Computed values

bare Ru(0001) versus amorphous SiO2 with 4.1 F per nm², initial uptake of tricarbonyl(trimethylenemethane)ruthenium after the inhibitor (dimethylamino)trimethylsilane (100 Pa; a full layer wherever it stays), gas-phase precursor at a pressure of 10 Pa by transition-state theory on rev-vdW-DF2//r²SCAN+rVV10 (no better than guessing on published processes) (remark: this method missed its lab check on sticking probabilities; first steps on ideal surfaces, not a film's selectivity; one patch of a glass that a learned potential made; the slab has a lower form; this approach missed its lab check on selectivity; uptake on Ru(0001) is rough; uptake on fluorinated SiO2 is rough) → log10 of the uptake rate on Ru(0001) over that on fluorinated SiO2 (150 °C) 3.4, log10 of the uptake rate on Ru(0001) over that on fluorinated SiO2 (250 °C) 2.4, log10 of the uptake rate on Ru(0001) over that on fluorinated SiO2 (350 °C) 1.7
bond scission of adsorbed MoO$_2$Cl$_2$ that gives MoO$_2$Cl* and Cl* on molybdenum (111) by harmonic transition-state theory on r²SCAN+rVV10//rev-vdW-DF2 (remark: the same calculation in rev-vdW-DF2 missed its lab check on barriers; the barrier may be too low, as DFT didn't follow the whole path; it probably has a faster way to split) → decadic logarithm of the forward rate coefficient in s⁻¹ at 200 °C 11.7, decadic logarithm of the forward rate coefficient in s⁻¹ at 300 °C 11.9, decadic logarithm of the forward rate coefficient in s⁻¹ at 400 °C 12.1, 300 °C reverse rate constant per site at unit coverages, log10(k/s⁻¹) 5.0, reactive sticking coefficient at 300 °C (log10) 0.0
Al [Fm-3m], free-standing 0.95 nm diameter [111] nanowire, 31 atoms per repeat by RPBE on rescaled r²SCAN geometries (remark: not checked against measurements) → energy ΔE above the bulk crystalline phase (T = 0 K) 0.412 eV/atom, excess energy normalized by the nominal surface area at 0 K 0.95 J/m2
amorphous InGaZnO4 of low density (5.53 g/cm³), In atom (bonded to 6 O; 3.57 Å from the defect) at interstitial H (charge +1; as a hydroxyl; nearest metals Ga at 2.4 Å, Ga at 2.5 Å, In at 2.7 Å, Ga at 2.8 Å and In at 3.5 Å) by HSE06 on r²SCAN geometries (remark: such values missed their lab check, which had only other elements; a learned potential made the glass) → C_Q(¹¹⁵In) 209 MHz
isolated slab with 8 metal-atom layers built from bulk P42/nmc HfO$_2$ in the (100) orientation, hkl in the 3.6 × 3.6 × 5.2 Å cell setting, 1 HF/37 Å² adsorbed on each face by r²SCAN+rVV10 (remark: not checked against measurements; it may have no barrier to the lower form; only metastable) → mean cation–anion bond length in cation layer 1 (numbered from the surface, average of the two faces) 2.073 angstrom, mean cation–anion bond length in cation layer 2 (numbered from the surface, average of the two faces) 2.152 angstrom, mean cation–anion bond length in cation layer 3 (numbered from the surface, average of the two faces) 2.132 angstrom, mean cation–anion bond length in cation layer 4 (numbered from the surface, average of the two faces) 2.139 angstrom
intermediate of the gas-phase silylation Rh(C2H4)2(acac) + SiH4 → Rh(C2H4)2(SiH3) + Hacac, singlet, whose only reacting bonds are the old Rh-O and the new Rh-Si; Hacac: acetylacetone (enol), acac: acetylacetonate by r²SCAN-D4//ωB97X-D3(BJ) (remark: not checked against measurements) → ΔH_298 with respect to the isolated reactants -8.0 kJ/mol
α-quartz SiO2 [P3221], B on Si's site next to a vacancy of O, charge 0, spin 1/2, about C1 symmetry, nucleus: O with 1 B at 1.37 Å and 1 Si at 1.62 Å, 4.02 Å from the atom with the most spin by HSE06 → isotropic ¹⁷O hyperfine constant A$_{iso}$ -3.81 MHz, anisotropic ¹⁷O hyperfine coupling constant b (A∥ = a + 2b) -0.65 MHz, ¹⁷O quadrupole coupling constant -5.88 MHz, asymmetry parameter of the electric-field-gradient (EFG) tensor 0.50, net unpaired spin inside the atomic Voronoi polyhedron 0.009 electrons, PAW-sphere p spin population of the atom 0.002 electrons
aqueous conversion of [Ni(NO2)(H2O)4]⁺ (distorted octahedral, triplet, ligand bound by 2 O) to [Ni(NO2)(H2O)5]⁺ (octahedral, triplet, ligand bound by 1 N), balanced by liquid water; ligand, in any protonation state: nitrite by PBE0-D3(BJ)/SMD//B3LYP-D4 with no outer waters (remark: not checked against measurements) → standard Gibbs energy change (ΔG°, 25 °C) -3.8 kJ/mol
PH* on Rh(211) by RPBE//rev-vdW-DF2 (remark: the same calculation in rev-vdW-DF2 missed its lab check) → formation energy referenced to gas-phase PH$_3$ and H$_2$ -2.32 eV
rhombohedral BaO$_3$Ti, F substituting for O by HSE06 (remark: this method missed its lab check on levels) → photoluminescence linewidth at 300 K for recombination of a valence-band hole with the defect in charge state 0 0.74 eV
a-C:H with 36 at.% H (modeled as C$_{96}$H$_{54}$), one Ne atom, most favorable site in one cell, center to nearest glass atom 2.42 Å before insertion, shortest contact after insertion 2.48 Å for Ne–H by rev-vdW-DF2 on r²SCAN+rVV10 geometries (remark: not checked against measurements; the glass is a bond-switching model) → solution energy (relative to the free gas, negative if bound) -0.06 eV
dimerized Si(100) (2×1) with a monolayer of F, one on each dimer atom, surface Si atom (bonded to 3 Si, and to Cl of the adsorbate; 1.5 Å below the adsorbate-free surface's top heavy atom) beside reacted ZrCl4 (split into Cl3FZr (with F from the slab, on F) and Cl (on Si)), adsorption density 0.85 nm⁻² by PBEsol ΔSCF on r²SCAN+rVV10 geometries (remark: its lab check passed, but had no case like this; other products may be lower) → Si 2p3/2 core-electron binding energy (CEBE) from the adsorbate-free substrate's vacuum level on a scale anchored to one measured line 106.37 eV, Si 2p3/2 CLS relative to the substrate component 0.74 eV
Pbca-Hf$_{0.75}$Zr$_{0.25}$O$_2$ (antipolar orthorhombic polymorph), stress-free, Hf$_{24}$Zr$_8$O$_{64}$ SQS supercell, one configuration by r2SCAN (remark: not checked against measurements) → E − E_Pca2_1 -14.5 meV per formula unit
OZn, H interstitial, [defect] = 1×10²⁰ cm⁻³, q = +1, ignoring scattering from mobile carriers by HSE06 (partly with r²SCAN force constants) + T-matrix and Boltzmann transport (remark: the same calculation in r2SCAN missed its lab check on dopants that give free carriers; the defect's scattering is probably a little low; the longest shear waves are probably too slow; rough, as an atom is too loosely held to be harmonic) → average inverse relaxation time for phonon-defect scattering at 0.5 THz 0.17 ns⁻¹, average inverse relaxation time for phonon-defect scattering at 1 THz 3.8 ns⁻¹
clean Si(001)-2×1, reaction Si3H8(g) → SiH(SiH3)2* + H* (dissociative adsorption; SiH(SiH3)2 goes to the Ge atom and H to the Si atom) at the two atoms of one dimer (bare Si and bare Ge), 2.36 nm² cell by rev-vdW-DF2//r²SCAN+rVV10 (remark: not checked against measurements) → pre-reaction adsorption energy, negative when bound -0.83 eV, E$_{rxn}$ (product vs. separated reactants) -2.22 eV
V_O–H complex near the a-HfO$_2$/a-InGa$_3$Zn$_2$O$_8$ interface, in the amorphous HfO$_2$, 0.1 Å away from interface 2 by HISS (remark: one site in one model; not checked against measurements) → energy released on binding a free H atom, with the defect in charge state +1 both before and after 2.80 eV